{"formula": "amorphous InGaZnO4", "case": "O atom (neighbours Ga at 1.84 Å (which has 4 O), Ga at 1.88 Å (4 O), In at 2.29 Å (6 O), Zn at 2.39 Å (5 O); 3.27 Å from the defect) at interstitial H (charge -1; as H on metal; nearest metals Ga at 1.5 Å, Zn at 2.3 Å, Ga at 2.5 Å, Ga at 2.9 Å and Zn at 3.0 Å)", "xc": "r2SCAN meta-GGA", "remark": "such values missed their lab check; a learned potential made the glass; the structure isn't a minimum in HSE06; usually not the lowest form at this charge; the sign means little, as η is near 1", "¹⁷O QCC (C_Q) [MHz]": -3.56, "asymmetry parameter η of the electric field gradient tensor": 0.89}